Q: What does RPBE ΔSCF on r2SCAN+rVV10 geometries give for a Cl atom (in Cl2Ge; bonded to Ge, and to Ru of the surface) of reacted GeCl4 (split into Cl2Ge (on O and Ru) and 2 × Cl (on Ru)) on 0.25 ML O(hcp)/Ru(0001)-(2×2) (coverage 0.99 per nm²) (remark: its lab check passed, but had no case like this; other products may be lower)?
A: The core-level Cl 2p3/2 binding energy (from the Fermi level, calibrated to one measured line) is 198.22 eV.